| crystal | system | method | remark | result |
|---|---|---|---|---|
| amorphous SiO2 surface bearing 4.1 OH groups per nm² | reaction MoF6 → MoF5* + F* at a full inhibitor layer of butylphosphonic acid (bound by BuPO3H2 + OH* → PC4H10O3* + H2O; 3.4 per nm²), A = 1.45 nm² per cell | r²SCAN+rVV10 | not checked against measurements; an unconfirmed saddle; one patch of a glass that a learned potential made; the slab has a lower form | transition-state energy (relative to the separated reactants) 0.73 eV; activation barrier (from the adsorbed state) 1.71 eV |
| amorphous Al2O3 with 7.2 OH per nm² | reaction MoCl5 → MoCl4* + Cl* at a full inhibitor layer of 1,2,4-triazole (bound by triazole + OH* → C2H2N3* + H2O; 2.7 per nm²), 1.11 nm² cell | rev-vdW-DF2//r²SCAN+rVV10 | not checked against measurements; from a constrained structure, not a true saddle; one patch of a glass that a learned potential made; the slab has a lower form; the top may be a constrained point on the way into the layer | transition-state energy (relative to the separated reactants) -0.57 eV; activation barrier (from the adsorbed state) 0.96 eV; shift of the transition-state energy by the inhibitor (inhibited less uninhibited surface, each at its best site) 0.84 eV |
| a-Si3N4 with 4.3 NH2/nm² and 4.3 NH/nm² | reaction [C2H3O2]* + Ru(dmbd)(CO)3 → [C2H3O2]Ru(dmbd)(CO)2* + CO (Ru(dmbd)(CO)3 = tricarbonyl(2,3-dimethylbutadiene)ruthenium) at a full inhibitor layer of acetic acid (bound by AcOH + NH2* → C2H3O2* + NH3; 4.3 per nm²), less one molecule per cell,, A = 1.16 nm² per cell | r²SCAN+rVV10 | not checked against measurements; an unconfirmed saddle; its edge-sharing tetrahedra may be unusually reactive; one patch of a glass that a learned potential made; the slab has a lower form | transition-state energy (relative to the separated reactants) 1.01 eV; activation barrier (from the adsorbed state) 1.79 eV |
| clean W(110) surface | reaction Mo(NtBu)2(NMe2)2 → Mo(NtBu)(NMe2)2* + NtBu* (Mo(NtBu)2(NMe2)2 = bis(tert-butylimido)bis(dimethylamido)molybdenum) at a full inhibitor layer of trimethoxy(propyl)silane (bound by Si(nPr)(OMe)3 → SiC5H13O2* + CH2O* + ½ H2; 2.0 per nm²), A = 1.48 nm² per cell | r²SCAN+rVV10 | not checked against measurements; from a constrained structure, not a true saddle; its electronic state is in doubt | transition-state energy (relative to the separated reactants) 7.08 eV; activation barrier (from the adsorbed state) 7.98 eV; shift of the transition-state energy by the inhibitor (inhibited less uninhibited surface, each at its best site) 12.26 eV |